DFT results

Within SCAN, Hf2ZrSiO8 (P2) (remark: doubtful: it includes the strain energy of another functional's geometry) is found to have a formation energy of -3.52 eV atom⁻¹. Within PET-OMAD-S (machine-learned potential), Cd2MgSe3 (I-4m2, tetragonal) is found to have a formation energy of -0.78 eV atom⁻¹. AlB5N3P3 (Amm2, orthorhombic) was studied in DFT (LDA) (remark: doubtful: it includes the strain energy of another functional's geometry), where its formation energy equals -0.14 eV atom⁻¹. ScAlN2 (I41/amd) was studied in optB86b-vdW (remark: doubtful: it includes the strain energy of another functional's geometry), where its formation energy equals -1.69 eV atom⁻¹. CuBiSCl2 (Cmcm, orthorhombic) was studied in rev-vdW-DF2, where its formation energy equals -0.74 eV atom⁻¹. Within MACE-MPA-0 (machine-learned potential), Fe3Cu5 (Pmm2, orthorhombic) is found to have a formation energy of 0.13 eV atom⁻¹. TiTaCu2 (Pmmm) was studied in DFT-PBEsol, where its formation energy equals 0.03 eV atom⁻¹. Within DFT-PBE, Cr3ZrCN3 (P3m1, trigonal) (remark: doubtful: it includes the strain energy of another functional's geometry) is found to have a formation energy of -0.36 eV atom⁻¹.